Task: estimate the EV93 result for a (010)-oriented surface of VAg2BaS4 (I222) (10.5 Å film).
Answer: net magnetic moment μ 0.12 μ_B/atom

Task: estimate the rev-vdW-DF2 result for a (101)-oriented surface of Li2GeF6 (P42/mnm) (8.1 Å film).
Answer: E_vac − E_VBM 9.16 eV

Task: estimate the DFT-HSE06 result for a neutral Ge vacancy (site 1 of 4) in ScMn6GaGe5 (P-6m2) (39-atom cell).
Answer: DOS near EF (about ±0.4 eV) 0.332 states/eV per atom, spin polarization around the Fermi energy -20.02 % and largest local magnetic moment (spin contribution) 3.772 μ_B

Task: estimate the HSE06+D3(BJ) result for YClBr2 (C2/m).
Answer: theoretical electronic band gap 5.05 eV

Q: What does N12 give for a neutral Sc interstitial in ScPd5Si (P4/mmm) (28-atom cell, from the pure elements) (remark: doubtful: it includes the strain energy of another functional's geometry)?
A: The defect formation energy is -0.78 eV.

Q: What does DFT-HSE06 give for a chlorine-on-oxygen substitution (Cl_O) in MoTiBa2O6 (I4/mmm) (1 in 18) (remark: doubtful: the cells may differ in a second way, such as a distortion that only some of them made, so their differences needn't come from the stated change)?
A: The substitution energy E_sub is 3.40 eV.

Q: What does DFT-HSE06 give for InAl5P2Sb4 (P1)?
A: The theoretical maximum gap around the Fermi energy is 0.979 eV and the theoretical energy of the lowest unoccupied state relative to the highest occupied state is 0.979 eV.

Task: estimate the DFT-PBEsol result for a germanium-on-silicon substitution (Ge_Si) in Pd2NpSi2 (I4/mmm) (1 in 10) (remark: not the ground state).
Answer: unit-cell parameter a 4.027 angstrom, lattice constant c 10.26 angstrom, mean distance between the dopant and its 5 nearest neighbours 2.487 angstrom and lattice volume change on a per-atom basis 0.714 %

Q: What does DFT-PBEsol give for the (001) surface of CuTeSe (P213) (9.4 Å film)?
A: The DOS near EF (about ±0.2 eV) is 0.645 states/eV per atom.

Q: What does DFT-r2SCAN give for a (11-20)-oriented surface of GaPt2Mg4Si (P-6m2) (8.6 Å film)?
A: The WF is 4.22 eV.

Task: estimate the TASK result for a magnesium-on-germanium substitution (Mg_Ge) in chalcopyrite CdGeAs2 (1 in 8).
Answer: theoretical maximum gap around the Fermi energy 0.682 eV and theoretical energy of the lowest unoccupied state relative to the highest occupied state 0.000 eV
Experiment gives undoped CdGeAs2 (I-42d) a band gap of 0.53 eV.

Task: estimate the PET-MAD-S 1.6 (machine-learned potential) result for MgSc2Pd4Sn (R-3m) (remark: without LO-TO splitting).
Answer: highest optical phonon frequency at Γ 282 cm⁻¹

Task: estimate the MEAM (force field) result for a (100)-oriented surface of Al5Ni4Co (C2/m) (11.7 Å film).
Answer: γ_surf 2.02 J m-2

Q: What does PBEsol+DMFT give for RuCr3V2Mn2 (Pmmm)?
A: The largest lasting magnetic moment of any d shell in the paramagnetic regime is 1.845 μ_B and the largest instantaneous d-electron local moment is 2.613 μ_B.

Q: What does HSEsol give for ordered Ga0.6Al0.4P (Imm2)?
A: The theoretical electronic band gap is 2.19 eV.

Q: What does DFT-HSE06 give for a lithium-on-palladium substitution (Li_Pd) in Pd2PtMg (P4/mmm) (1 in 16)?
A: The DOS near EF (about ±0.4 eV) is 0.526 states/eV per atom.

Q: What does r2SCAN+SOC give for In4Au3La (P4/mmm)?
A: The DOS near EF (about ±0.4 eV) is 0.408 states/eV per atom.

Task: estimate the DFT-PBEsol result for a (100)-oriented surface of SnAu2BaSb (I-4m2) (4.7 Å film).
Answer: γ_surf 0.65 J m-2

Task: estimate the DFT-r2SCAN result for BiInCuCo (Pmn21).
Answer: unit-cell parameter a 4.004 angstrom, unit-cell parameter b 6.673 angstrom, lattice constant c 5.306 angstrom, mass per unit volume 10.45 g/cm3, average nearest-neighbor distance 2.611 angstrom and mean separation ⟨d⟩ between bismuth and its 7 closest neighbors 2.869 angstrom

Q: What does DFT-PBEsol give for Ge substituting for As in CaCu2As2 (P-3m1) (1 in 18)?
A: The substitution energy E_sub is 0.61 eV.

Q: What does DFT-PBEsol give for a (100)-oriented surface of HgTl2SiSe4 (I-42m) (11.9 Å film)?
A: The electron affinity χ is 4.53 eV.

Task: estimate the DFT (LDA) result for a (100)-oriented surface of Co5Ir4 (I4/mmm) (7.7 Å film).
Answer: DOS near EF (about ±0.2 eV) 1.495 states/eV per atom, spin polarization around the Fermi energy -9.71 % and largest local magnetic moment (spin contribution) 1.860 μ_B

Q: What does DFT-r2SCAN give for Ni5Nb3Sb5 (P1)?
A: The unit-cell parameter a is 5.945 angstrom, the unit-cell parameter b is 7.165 angstrom and the lattice constant c is 7.206 angstrom.

Task: estimate the DFT (LDA) result for the (10-10) surface of MgSc2N (P63/mmc) (13.9 Å film).
Answer: DOS near EF (about ±0.2 eV) 0.949 states/eV per atom